First-principles data

clean Si(001)-2×1, reaction SiH2Cl2(g) → SiHCl2* + H* (dissociative adsorption) at facing atoms of two dimer rows (bare Si and bare Si), 2.36 nm² cell
functional: transition-state theory on r²SCAN+rVV10
remark: this method missed its lab check on barriers; a state with two lone dangling bonds may have a lower, spin-polarized form
log10 of the surface reaction rate constant in s⁻¹, starting from the adsorbed state, at 800 °C: 11.7
log10 of the surface reaction rate constant in s⁻¹, starting from the adsorbed state, at 1000 °C: 11.8